First-principles data

When ErMn2O5 (Pbam) is calculated with r2SCAN+U, the ΔE to next VB (same spin) is 0.00 eV.
We ran DFT-r2SCAN on RuP3O9 (P21/c) and found that its average partial charge on ruthenium by Bader partitioning is 1.76 e, its average partial charge on phosphorus by Bader partitioning is 3.89 e and its average partial charge on oxygen by Bader partitioning is -1.49 e.
We ran r2SCAN+rVV10 on C12H24MgO2 (P-1) and found that its effective mass of electrons at an angle of 13° to [110] is 2.4 m₀, its effective mass of electrons at an angle of 12° to [1−10] is 3.1 m₀ and its electron mass 8° off the ab-plane normal is 6.4 m₀.
When rocksalt lanthanum monotelluride is calculated with r2SCAN+rVV10, the average partial charge on lanthanum by Bader partitioning is 1.49 e and the average partial charge on tellurium by Bader partitioning is -1.49 e.
When CsTlGeS3 (P-1) is calculated with r2SCAN+rVV10, the m_e* is 1.20 m₀.
We ran r2SCAN+rVV10 on C10H8IN3NiO (C2/m) and found that its minimum carbon–hydrogen bond distance d_min is 1.08 Å, its minimum oxygen–nitrogen bond distance d_min is 1.17 Å, its minimum carbon–nitrogen bond distance d_min is 1.34 Å, its minimum nickel–nitrogen bond distance d_min is 1.61 Å and its minimum nickel–iodine bond distance d_min is 2.58 Å.
We ran DFT-r2SCAN on TiNbCo4 (F-43m) and found that its total magnetic moment per atom is 0.89 μB/atom.
When YbPt2Si2 (I4/mmm) is calculated with DFT-r2SCAN, the formation enthalpy is -1.02 eV/atom.